| crystal | symmetry | case | functional | mean electronic relative permittivity | long-wavelength refractive index (mean over directions) | birefringence (extraordinary less ordinary index) | measured |
|---|---|---|---|---|---|---|---|
| Sr2H2ClBr | P4mm | P = 12 GPa | PBE+D2 | 4.232 | 2.057 | 0.015 | - |
| t-zirconium(IV) oxide | - | - | PBE | 5.486 | 2.342 | -0.158 | electronic permittivity 4.9 (tetragonal, orientation average); ZrO2 (phase not stated): size of the birefringence 0.07; ZrO2 (tetragonal, P42/nmc): refractive index 2.05 (film, visible region, approximate) |